1. tetragonal ditantalum nitride (Ta2N) (space group I4_1/amd), (110) face, t_film = 7.7 Å: optB86b-vdW N(E) within ~0.2 eV of EF 0.746 states/eV per atom